Calculated properties

[DFT (LDA)] lithium sodium aluminum sulfide (LiNaAl2S4) (I-4, #82) (remark: doubtful: it includes the strain energy of another functional's geometry): formation enthalpy = -1.3 eV per atom
[WC] zinc rhodium nickel carbide (ZnRh2NiC) (P4/mmm, #123): computed band-gap energy = 0.0 eV
[DFT (PBEsol)] Zn4P2IBr (I-4, #82) (remark: doubtful): hole conductivity effective mass (directional harmonic mean) = 0.333 m₀
[hybrid DFT (HSE06)] Nb2TiAlC2 (P63mc) (remark: doubtful: it includes the strain energy of another functional's geometry): formation enthalpy = -0.8 eV per atom
[hybrid DFT (HSE06)] cobalt platinum fluoride (CoPtF6) (R-3, #148), (10-10)-plane biaxial strain: -1.6% (remark: without LO-TO splitting): highest phonon wavenumber at q = 0 (without LO–TO splitting) = 633 cm-1
[MACE-MPA-0 (machine-learned potential)] Mg2CdZnSe4 (P-4m2): lowest optical phonon frequency at Γ (imaginary shown as negative) = 42.11 cm-1
[DFT (r2SCAN)] beryllium cadmium telluride (BeCd3Te4) (Cm, #8): computed band-gap energy = 1.5 eV
[DFT (PBEsol)] RuSn2 (I4/mcm), +1% biaxial strain in the (110) plane: computed band-gap energy = 0.0 eV
[DFT (LDA)] 2H-WTe2 (P63/mmc, #194), (0001)-plane biaxial strain: +1.6% (remark: without LO-TO splitting): highest phonon wavenumber at q = 0 (without LO–TO splitting) = 243 cm-1
[BLYP+D3(BJ)+SOC] potassium cadmium iridium hydride (KCdIrH6) (F-43m, #216) (remark: without LO-TO splitting): highest phonon wavenumber at q = 0 (without LO–TO splitting) = 2028 cm-1
[DFT (PBEsol)] TaW5 (P-3m1): formation enthalpy = -0.1 eV per atom
[DFT (r2SCAN)] Ga5NP3As (Imm2, #44): hole conductivity effective mass (directional harmonic mean) = 0.204 m₀
[DFT (PBEsol)] zinc lanthanum nickel arsenide (ZnLaNi2As2) (P-3m1, #164), at the lattice parameters of MgLaNi2As2: out-of-plane (c-axis) ρλ product = 16.63 10⁻¹⁶ Ω m²
[r2SCAN+D3(BJ)] Fr2Ga2As2O (C2/m, #12): hole conductivity effective mass (directional harmonic mean) = 1.712 m₀
[DFT (PBEsol)] As2SSe2 (Immm, #71): bulk modulus B_0 = 54 GPa
[PET-OMat-S (machine-learned potential)] BaScZn4 intermetallic (Pmmm, #47): formation enthalpy = -0.2 eV per atom
[r2SCAN+SOC] TiNbAu intermetallic (P4/nmm, #129), under an applied pressure of 16 GPa: cell volume per atom = 16 Å3/atom
[DFT (PBEsol)] scheelite-type BaWO4 (I41/a), +2% biaxial strain in the (001) plane: E_strained − E_unstrained = 4.231 meV atom⁻¹, mean in-plane normal stress in the tension-positive convention = 1.990 GPa
[MACE-MPA-0 (machine-learned potential)] SrScAu2Ga2 intermetallic (P-3m1, #164) (remark: without LO-TO splitting): highest phonon wavenumber at q = 0 (without LO–TO splitting) = 182 cm-1
[PET-MAD-S 1.6 (machine-learned potential)] Ca2La2IrRu3Sn4 (Fmm2): bulk modulus B_0 = 61 GPa
[PET-OMat-S (machine-learned potential)] In4Ga3P3As4 (R3m, #160): lowest optical phonon frequency at Γ (imaginary shown as negative) = 28.51 cm-1
[DFT (PBEsol)] In2GaSbAs2 (Imm2, #44): cell volume per atom = 28 Å3/atom
[DFT (r2SCAN)] magnesium zinc telluride (Mg4ZnTe5) (I-4m2, #119): formation enthalpy = -0.9 eV per atom
[SevenNet-l3i5 (machine-learned potential)] Ba5SrTe2Se4 (C2/m, #12): formation enthalpy = -2.0 eV per atom